Calculated properties

Q: What does r2SCAN meta-GGA give for the Ni_Ir defect in tetragonal YTiNbIr2 (I-4m2, #119) (substitution level 1/10)?
A: The average DOS within approximately ±0.4 eV of the Fermi level is 0.644 states/eV per atom.